crystal & case & theory & remark & Se 3d core-level shift relative to the perfect crystal [eV] & Se 3d BE shift due to initial-state effects, relative to the perfect lattice [eV] & core-hole screening component of the selenium 3d XPS chemical shift vs. the defect-free crystal [eV] \\
\hline
ZnSe & Li$_{Zn}$ center, charge -1, atom: Se with 3 Zn at 2.41 Å and 1 Li at 2.47 Å, 2.5 Å from the defect & r2SCAN ΔSCF & such values missed their lab check, which had only other elements & -0.72 & -0.82 & 0.10 \\